Simulation summary

r²SCAN+rVV10 run on HfF4(100), reaction Hf(CH3)* + 3 F* → Hf vacancy + HfF3(CH3)(g) at a top Hf atom (originally bonded to 6 F), 1.52 nm² cell (remark: not checked against measurements) finished: energy to desorb the etch product = 3.57 eV